Calculated properties

With r²SCAN+D3(BJ)-ATM, we obtain for RbSrCO3F (P-6m2) (biaxial ε∥ = -1%, (10-10) plane) a static relative permittivity of 6.8.
With r²SCAN0, we obtain for InAlPSb (Pmm2) (biaxial ε∥ = -1%, (001) plane) a calculated lowest direct band-gap energy E_dir of 1.715 eV.
With PBEsol, we obtain for Zr3Ti3SiAs2 (P-62m) an average DOS within approximately ±0.2 eV of the Fermi level of 0.411 states/eV per atom, a polycrystalline shear modulus in the Voigt-Reuss-Hill approximation of 89.91 GPa, a Hill-averaged Young's modulus of 224.8 GPa, a C11 of 263.5 GPa, a C12 of 94.45 GPa and a C13 of 98.26 GPa.
Calculations on TaV2N3 (P31m) with PET-OMAD-S (machine-learned potential) yield a C44 of 44.56 GPa, a Poisson's ratio νH in the Hill approximation of 0.401, an aggregate compressional wave velocity VP of 6.004 km/s, a polycrystalline shear wave velocity of 2.445 km/s and a θD from the mean sound velocity of 368.6 K.
With r2SCAN, we obtain for Al3BP4 (P-4m2) a heat of formation of -0.49 eV/atom.
With PBEsol, we obtain for BaCuAgGeS3Se (P1) an atomic volume of 23.1 Å^3/atom.
Calculations on Ag2HgSnS4 (I-42m) with PBEsol (remark: doubtful: two programs disagree under PBEsol) yield a directionally averaged lattice thermal conductivity κL at 300 K of 0.812 W m⁻¹ K⁻¹, a κ_lat ⊥ c at 300 K of 0.850 W m⁻¹ K⁻¹, a lattice thermal conductivity in the c direction at 300 K of 0.738 W m⁻¹ K⁻¹ and a directionally averaged lattice thermal conductivity at 300 K without isotope scattering of 0.815 W m⁻¹ K⁻¹.
With EAM (force field), we obtain for Ni2Cu2Al (I4/mmm) (remark: without LO-TO splitting) a highest-frequency Γ mode without LO–TO splitting of 281 1/cm.
Calculations on In3Al2P2As3 (R3m) with OFR2 yield an atomic volume of 24.8 Å^3/atom.
With PET-MAD-S 1.6+D3(BJ) (machine-learned potential), we obtain for In2AlAs3 (P63mc) an atomic volume of 26.1 Å^3/atom.
Calculations on NbCoSn (F-43m) with r2SCAN yield a polycrystalline shear modulus in the Voigt-Reuss-Hill approximation of 85.32 GPa, a Hill-averaged Young's modulus of 219.2 GPa, a C11 of 317.6 GPa, a C12 of 95.68 GPa and a C44 of 71.49 GPa.
Calculations on Sr2ZnIn3 (Cm) with MACE-MPA-0 (machine-learned potential) yield a softest optical mode frequency at q = 0 (negative if unstable) of 53.99 1/cm.
With MS2, we obtain for TiAl5 (P6322) a magnetization M of 0.17 μB/atom.
With PET-OMat-S (machine-learned potential), we obtain for V3Mo5 (P4/mmm) a C44 of 54.02 GPa, a Poisson's ratio νH in the Hill approximation of 0.351, an aggregate compressional wave velocity VP of 6.083 km/s, a polycrystalline shear wave velocity of 2.917 km/s and a θD from the mean sound velocity of 397.6 K.
Calculations on MoGeO2 (R-3m) with SevenNet-0 (machine-learned potential) (remark: doubtful: it relaxed to a cell whose proportions differ from the given one's by over 8%) yield a B0 of 79 GPa.
Calculations on TiFeCoGa (F-43m) with r2SCAN yield an aggregate compressional wave velocity VP of 6.975 km/s, a polycrystalline shear wave velocity of 4.096 km/s and a θD from the mean sound velocity of 591.5 K.